SbPSe₃ in Cc by an independent-particle absorption spectrum (r2SCAN+rVV10, shifted to HSE06's gap) → maximum theoretical power conversion efficiency (PCE) of a solar absorber layer 50 nm thick 13.2 %, refractive-index anisotropy at 589 nm 0.850, 589 nm refractive index 4.31, calculated absorption onset relative to the band gap 0.53 eV